Calculated properties

DFT (r2SCAN) predicts that an In atom (bonded to 6 O; to 5 O without the defect; 3.99 Å from the defect) at interstitial H (charge -1; as H on metal; nearest metals Zn at 1.7 Å, In at 2.2 Å, In at 2.2 Å, Ga at 2.9 Å and In at 3.3 Å) in a-InGaZnO4 at a low density of 4.75 g/cm³ (remark: such values missed their lab check, which had only other elements; a learned potential made the glass; usually not the lowest form at this charge; includes a lasting rearrangement of the glass) has a QCC C_Q for In-115 of 284 MHz and a η (EFG) of 0.34.
LAK on r2SCAN geometries predicts that an In atom (bonded to 6 O; to 5 O without the defect; 3.32 Å from the defect) at an O vacancy (charge +2; the missing O was bonded to 3 In and 1 Zn; nearest metals In at 2.4 Å, In at 2.6 Å, Zn at 2.6 Å, In at 2.7 Å and In at 3.3 Å) in amorphous In-Ga-Zn-O (In:Ga:Zn = 4:1:1) (remark: such values missed their lab check, which had only other elements; a learned potential made the glass) has a QCC C_Q for In-115 of 222 MHz.
DFT (r2SCAN) gives an In atom (bonded to 6 O at 2.11 to 2.29 Å) in amorphous In-Ga-Zn-O (In:Ga:Zn = 5:1:6) (melt-quench model no. 2, without defects) (remark: such values missed their lab check, which had only other elements; a learned potential made the glass) a QCC C_Q for In-115 of -110 MHz and a η (EFG) of 0.16.